{"formula": "C5Mo2TaW2", "sg": "P3m1", "case": "neutral H interstitial defect, vs. pure elements, 40 atoms/cell", "xc": "MACE-MPA-0 (machine-learned potential)", "formation energy E_f [eV]": 0.44}
{"formula": "BiCa4OP", "sg": "I4mm", "case": "neutral P vacancy defect, vs. pure elements, 35 atoms/cell", "xc": "PBE", "formation energy E_f [eV]": 4.01}
{"formula": "HfPtSi", "sg": "Pnma", "case": "neutral Pt vacancy defect, vs. pure elements, 24 atoms/cell", "xc": "r2SCAN+SOC", "remark": "doubtful: it includes the strain energy of another functional's geometry", "formation energy E_f [eV]": 2.91}
{"formula": "CNTi2", "sg": "R-3m", "case": "neutral Ti vacancy defect (next to 6 C), vs. pure elements, 32 atoms/cell", "xc": "r2SCAN", "formation energy E_f [eV]": 7.68}
{"formula": "AlBSb2", "sg": "R3m", "case": "neutral Sb vacancy defect (next to 3 Al and 1 B), vs. pure elements, 28 atoms/cell", "xc": "PET-OMAD-S (machine-learned potential)", "formation energy E_f [eV]": 0.91}
{"formula": "Mg3NZn", "sg": "R-3m", "case": "neutral C interstitial defect, vs. pure elements, 40 atoms/cell", "xc": "PBE", "remark": "doubtful", "formation energy E_f [eV]": 1.99}
{"formula": "Au5Sb", "sg": "R32", "case": "neutral N interstitial defect, 24-atom cell, Au-rich growth conditions", "xc": "PET-OMat-S (machine-learned potential)", "formation energy E_f [eV]": 2.89}
{"formula": "AsNiSe", "sg": "P213", "case": "neutral Ni-on-As antisite defect, vs. pure elements, 24 atoms/cell", "xc": "r2SCAN", "remark": "doubtful: it includes the strain energy of another functional's geometry", "formation energy E_f [eV]": 1.64}
{"formula": "ordered ZnSn0.5Ge0.5N2", "sg": "Pc", "case": "neutral N vacancy defect (site 4 of 4), vs. pure elements, 32 atoms/cell", "xc": "r2SCAN", "remark": "doubtful: it includes the strain energy of another functional's geometry", "formation energy E_f [eV]": 2.41}
{"formula": "ordered AlP0.5As0.5", "sg": "P3m1", "case": "neutral As vacancy defect, vs. pure elements, 36 atoms/cell", "xc": "MACE-MPA-0 (machine-learned potential)", "formation energy E_f [eV]": 3.22}
{"formula": "211 MAX phase AlCNb2", "case": "neutral Nb-on-Al antisite defect, vs. pure elements, 32 atoms/cell", "xc": "PBE", "remark": "doubtful", "formation energy E_f [eV]": 1.34}
{"formula": "Sc3Al2N5", "sg": "R-3m", "case": "neutral Sc vacancy (site 2 of 2), 40-atom cell, from the pure elements", "xc": "PET-OMat-S (machine-learned potential)", "formation energy E_f [eV]": 8.88}